First-principles data

Compound & Space group & Theory & Remark & Result \\
\hline
PbFCl-type neodymium oxychloride & - & r2SCAN+rVV10 & - & ΔE vs. competing phases -203 meV/atom \\
BiAgNa & P-6m2 & r2SCAN+rVV10 & with spin-orbit coupling & ΔE vs. competing phases 76 meV/atom \\
BiNbO$_{4}$ (bismuth niobate) & I4$_{1}$/a & r2SCAN+rVV10 & with spin-orbit coupling & ΔE vs. competing phases 35 meV/atom \\
Mo$_{7}$Nb$_{8}$SbO$_{32}$ & Fmm2 & HSE & - & ΔE vs. competing phases 72 meV/atom \\
Ta3Pd & Pm-3n & r²SCAN & with spin-orbit coupling & ΔE vs. competing phases 41 meV/atom \\
PbZrO$_{3}$ (PZO) & Amm2 & r²SCAN & with spin-orbit coupling & ΔE vs. competing phases 56 meV/atom \\
TiAg$_{3}$NaTe$_{4}$ & P-43m & r2SCAN+rVV10 & - & ΔE vs. competing phases 32 meV/atom \\
Al$_{2}$Pd$_{13}$ & C2/m & r²SCAN & - & ΔE vs. competing phases 15 meV/atom; DOS at the Fermi level 1.02 per eV per atom \\